Simulation summary

r²SCAN predicts that Y2MgCu9 in R-3m, rhombohedral has a Re εr at 633 nm wavelength of -10 and an imaginary permittivity ε″ at 633 nm of 16.

r²SCAN predicts that HfZrNi4Ga2 in P-6m2, hexagonal (remark: metallic, and in good metals electrons carry most of the heat) has a Pugh's ratio B/G of 2.31, a longitudinal sound velocity vL of 5.34 km s⁻¹, a transverse sound velocity of 2.80 km s⁻¹, an average sound velocity of 3.13 km s⁻¹, a Debye temperature of 384 K and a minimum lattice thermal conductivity κ_min of 1.0 W m-1 K-1.